formula  space group  case  method  remark  magnetic moment per atom [μ_B/atom]
H4FeMnO4  #10  -  DFT-LDA  not the ground state  0.90
V2F3Br3  -  sheet  r²SCAN+rVV10  -  0.50
iron platinum  #166  (11-20) surface plane, 5.4 Å film  DFT (PBEsol)  -  1.67
BiSbRuFeO6  R3  -  SCAN  -  0.40
Fe2CoNi  P4/mmm  (110) surface, 8.1 Å film  BLYP  -  1.98
CoCu  C2/m  (100) surface, 12.1 Å film  DFT (PBEsol)  -  0.78
FeMnGe2  #4  (100) surface plane, 13.9 Å film  DFT (PBE)  -  0.91
Cu3Co  #123  -  DFT (PBEsol)  -  0.41
rutile chromium dioxide  -  (100) surface plane, 8.8 Å film  DFT-LDA  -  0.67
L12 PtFe3  -  (111) surface plane, 6.4 Å film  revPBE  -  2.26
gupeiite (triiron silicide)  -  (110) surface plane, 7.9 Å film  DFT (PBE)  -  1.47
RhCo  #123  -  DFT-LDA  -  0.87
VTiO4  #65  (010) surface plane, 6.5 Å film  RPBE  -  0.17
Co4Rh  #87  (110) surface plane, 4.0 Å film  r2SCAN meta-GGA  -  1.78
L10 PdNi  -  -  DFT (PBE)  -  0.55
MnFeTe2  P-4m2  sheet, 1 layer  DFT-LDA  -  1.01